When a substitutionally disordered alloy of Ti₀.₂₅Hf₀.₇₅ (space group No. 194) is calculated with r2SCAN meta-GGA, the mixing energy is 28.9 meV/atom, the interaction parameter is 0.154 eV per shared site, the density is 11.46 g/cm³ and the volume above Vegard's law is 0.6 %. When Mn diffusing interstitially in In₂O₃ (bixbyite, +2 charge state, unpaired electrons: 5) is calculated with r2SCAN meta-GGA (remark: this method missed its lab check), the migration barrier (in all three dimensions) is 0.74 eV. We ran HSE06 hybrid DFT on an O vacancy (V_O) in SrAl₂Sb₂O₇ (space group No. 155) (site 18f at -0.0 0.61 0.07) (remark: further charges may be stable) and found that its transition level above valence band (+2/+1) is 1.75 eV, its transition level below conduction band (+2/+1) is 2.63 eV, its transition level above valence band (+1/0) is 1.79 eV and its transition level below conduction band (+1/0) is 2.58 eV. When a substitutionally disordered alloy of ZnTi₀.₇₅Ge₀.₂₅O₃ (space group No. 148) is calculated with HSE06 hybrid DFT, the computed band gap with spin-orbit coupling is 4.77 eV. When the (021) AsTeS₃ surface (space group No. 14) (terminated by S over S and As₂S) is calculated with r²SCAN+rVV10, the tensile surface stress averaged over directions is 0.4 N/m. We ran PBE0 on Ca on Hf's site next to Nb on Hf's site in monoclinic HfO2 (space group P21/c) (remark: the host may rearrange around Ca_Hf–Nb_Hf(+1); the host may rearrange around Ca_Hf(0)) and found that its binding energy (positive if they attract) (Ca_Hf(0) + Nb_Hf(+1) → Ca_Hf–Nb_Hf(+1)) is 0.14 eV. When a P–Hf defect pair (P_Si–Hf_Si) in beta-Si₃N₄ is calculated with r2SCAN meta-GGA, the metastable transition level above valence band (+1/0) is 3.32 eV, the metastable transition level above valence band (0/-1) is 2.81 eV, the metastable transition level above valence band (-1/-2) is 4.21 eV, the metastable transition level above valence band (-2/-3) is 3.75 eV and the metastable transition level above valence band (-3/-4) is 4.65 eV. When the (100) surface of Ni3PtSi4 (space group P21/m) (ending in Si over Si and Ni2Pt2) is calculated with r2SCAN meta-GGA, the work function is 4.98 eV. When the (100) surface of YGaO3 (space group C2/c) (ending in Ga over O and 2 O) is calculated with r2SCAN meta-GGA, the outer atoms move out from slab middle (Ga) is -0.93 Å. When a neutral Mg vacancy in chalcopyrite MgSiP2 (space group I-42d) (Mg-rich) is calculated with r2SCAN meta-GGA, the unrelaxed formation energy is 4.49 eV and the change of net moment is 0.0 μB. When a Nd-on-Zn substitution (Nd_Zn) in ordered Mg₀.₅Zn₀.₅S (space group No. 26) (in the growth that favours it most) is calculated with r²SCAN with HSE06 band edges (remark: further charges may be stable), the formation energy with Fermi level at valence band top (charge +1) is -0.95 eV, the formation energy with Fermi level at valence band top (charge 0) is 2.46 eV, the formation energy with Fermi level at valence band top (charge -1) is 6.47 eV and the formation energy with Fermi level at valence band top (charge -2) is 10.88 eV. When the (001) Dy₂NiSn₆ surface (space group No. 65) (terminated by half a layer of Dy₂Sn₂ over NiSn₄) is calculated with r2SCAN meta-GGA, the outer atoms move out from slab middle (Dy) is -0.28 Å and the outer atoms move out from slab middle (Sn) is -0.12 Å. When Ge diffusing interstitially in AlN (wurtzite, neutral) is calculated with r2SCAN meta-GGA (remark: this method missed its lab check), the migration barrier (within the (0 0 1) plane) is 1.10 eV. We ran HSE06 hybrid DFT on the (110) surface of K2Sn2O3 (space group I213) (ending in half a plane of K2Sn2 over O, from the bulk band edges) and found that its ionization potential is 2.07 eV. When the (001) AlTiN₂ surface (space group No. 123) (terminated by TiN over AlN) is calculated with r2SCAN meta-GGA, the work function is 1.61 eV. We ran r²SCAN with HSE06 band edges on Sb on Ge's site in Ge(SO3)2 (space group P21/c) (in the growth that favours it most) and found that its formation energy with Fermi level in mid gap is 1.43 eV.